Simulation summary

When a neutral sulfur monovacancy in HfSSe (space group P3m1) (biaxially strained by +1% in the (0001) plane, cell of 27 atoms) is calculated with PBE+D3(BJ), the average nearest-neighbor outward relaxation at the defect site is 0.335 angstrom and the maximum host-atom displacement is 0.335 angstrom.

When a neutral Mo vacancy in 2H-MoTe2 (space group P63/mmc) (24-atom cell) is calculated with r2SCAN+rVV10, the average nearest-neighbor outward relaxation at the defect site is -0.061 angstrom and the maximum host-atom displacement is 0.084 angstrom.

We ran PBE+D3(BJ) on a neutral selenium antisite on the gallium site (site 2 of 2) in gamma-GaSe (simulation box of 28 atoms) and found that its average nearest-neighbor outward relaxation at the defect site is 0.208 angstrom and its maximum host-atom displacement is 0.254 angstrom.

We ran r²SCAN on a neutral N vacancy (site 1 of 2) in Hf4CN2 (space group I-4m2) (35-atom cell) and found that its average nearest-neighbor outward relaxation at the defect site is 0.056 angstrom and its maximum host-atom displacement is 0.075 angstrom.

We ran PBEsol on a neutral phosphorus monovacancy (next to 2 Ga and 2 In) in ordered In0.25Ga0.75P0.5As0.5 (space group Pmm2) (biaxial ε∥ = +1% on (001) ≡ {001}_tet, 32 atoms/cell) and found that its average nearest-neighbor outward relaxation at the defect site is -0.179 angstrom and its maximum host-atom displacement is 0.513 angstrom.

We ran PBEsol on a neutral Ru-on-Si antisite in Ru2Si (space group Pnma) (24-atom cell) and found that its average nearest-neighbor outward relaxation at the defect site is 0.003 angstrom and its maximum host-atom displacement is 0.158 angstrom.

We ran r2SCAN+D3(BJ) on a neutral sulfur monovacancy (site 3 of 7) in ordered SnS1.75Se0.25 (space group P1) (simulation box of 24 atoms) and found that its average nearest-neighbor outward relaxation at the defect site is 0.014 angstrom and its maximum host-atom displacement is 0.662 angstrom.

We ran PBE+D3(BJ) on a neutral niobium antisite on the tungsten site (site 3 of 3) in NbW3S8 (space group Pmm2) (simulation box of 24 atoms) and found that its average nearest-neighbor outward relaxation at the defect site is 0.028 angstrom and its maximum host-atom displacement is 0.031 angstrom.

When a neutral Ti vacancy (8-fold site) in Ti5Ge3 (space group P63/mcm) (32-atom cell) is calculated with PBEsol, the average nearest-neighbor outward relaxation at the defect site is -0.064 angstrom and the maximum host-atom displacement is 0.095 angstrom.

When a neutral phosphorus antisite on the gallium site (site 2 of 6) in Ga3PAs2 (space group P3m1) (simulation box of 36 atoms) is calculated with PBEsol, the average nearest-neighbor outward relaxation at the defect site is 0.052 angstrom and the maximum host-atom displacement is 0.084 angstrom.

We ran PBE on a neutral chlorine monovacancy (21-fold site) in Ba2BiSbO4Cl2 (space group Amm2) (simulation box of 30 atoms) and found that its average nearest-neighbor outward relaxation at the defect site is -0.004 angstrom and its maximum host-atom displacement is 0.051 angstrom.

We ran PBE+D3(BJ) on a neutral tellurium monovacancy (site 1 of 2) in ordered In0.25Ga0.75Te0.5Se0.5 (space group P3m1) (simulation box of 32 atoms) and found that its average nearest-neighbor outward relaxation at the defect site is -0.224 angstrom and its maximum host-atom displacement is 0.234 angstrom.